We ran PBEsol on Pb replacing Tl (site 1 of 2) in CsI4RbTl2 (P2/m, #10) (substituted fraction x = 1/8) and found that its net spin magnetisation per cell is 1 μB and its maximum spin magnetic moment on a single atom is 0.414 μB.
When Cu replacing Ni in half-Heusler GdNiSb (substituted fraction x = 1/8) is calculated with vdW-DF2 (remark: doubtful), the net spin magnetisation per cell is 55.67 μB and the maximum spin magnetic moment on a single atom is 6.757 μB.
When Na replacing La (site 1 of 2) in cubic La2O3 (Ia-3, #206) (substituted fraction x = 1/16) is calculated with PBEsol (remark: doubtful), the net spin magnetisation per cell is 1.505 μB and the maximum spin magnetic moment on a single atom is 0.113 μB.
We ran r²SCAN on a neutral In antisite on the P site (site 5 of 5) in Al3In2P5 (Cm, #8) (30-atom host supercell) and found that its net spin magnetisation per cell is 1.998 μB and its maximum spin magnetic moment on a single atom is 0.355 μB.
When a neutral Zn vacancy (site 1 of 3) in Cd2Zn3SSe4 (R3m) (30-atom cell) is calculated with PBEsol (remark: doubtful), the net spin magnetisation per cell is 0.221 μB and the maximum spin magnetic moment on a single atom is 0.033 μB.
We ran r²SCAN on Cr replacing Si in MgO3Si post-perovskite (Cmcm, #63) (substituted fraction x = 1/12) and found that its net spin magnetisation per cell is 2 μB and its maximum spin magnetic moment on a single atom is 1.826 μB.
When a neutral vacancy on the Hf sublattice (site 2 of 2) in Hf4Se10Zr (C2/m, #12) (45-atom host supercell) is calculated with rVV10 (remark: doubtful: the cell, or its vacuum, may be too small for this result), the net spin magnetisation per cell is 0.385 μB and the maximum spin magnetic moment on a single atom is 0.041 μB.
We ran AM05 on a neutral Pd vacancy in RbKPdBr4 (Pmmm) (28-atom cell) and found that its net spin magnetisation per cell is 1.999 μB and its maximum spin magnetic moment on a single atom is 0.338 μB.